Computed values

At the r2SCAN+rVV10 with HSE06 band edges level, N on Se's site in BiSe2 (space group C2/m) (site 4i at 0.39 0 0.93) shows a zero-phonon energy for electron capture at a centre of charge 0 of 0.62 eV, a lattice reorganization energy λ (e⁻ capture, initial q = 0) of 0.53 eV, a mean energy of the phonons coupled to electron capture by a center of charge 0 of 38 meV and a classical electron capture barrier for charge state 0 of 0.00 eV.
According to r²SCAN, the (101) facet of BaLa2FeS5 (space group I4/mcm, #140) (top layer half a layer of S, then La) has a vacuum work function of 4.12 eV.
According to r²SCAN, the (101) facet of Nb2RuPtSn2 (space group I-42d, #122) (top layer half a layer of NbSn, then Pt, NbSn and Ru) has a vacuum work function of 4.26 eV.
At the HSE level, the beryllium-copper pair (Be(Ga)–Cu(Ga)) in GaAs shows a complex binding energy (positive = bound) for (Be(Ga)-Cu(Ga)) (q = 0) formed from Be(Ga) (q = -1) + Cu(Ga) (q = 0) + h⁺ of 0.04 eV, a complex binding energy (positive = bound) for (Be(Ga)-Cu(Ga)) (q = -1) formed from Be(Ga) (q = -1) + Cu(Ga) (q = 0) of -0.07 eV, a complex binding energy (positive = bound) for (Be(Ga)-Cu(Ga)) (q = -2) formed from Be(Ga) (q = -1) + Cu(Ga) (q = -1) of -0.26 eV and a complex binding energy (positive = bound) for (Be(Ga)-Cu(Ga)) (q = -3) formed from Be(Ga) (q = -1) + Cu(Ga) (q = -2) of -0.58 eV.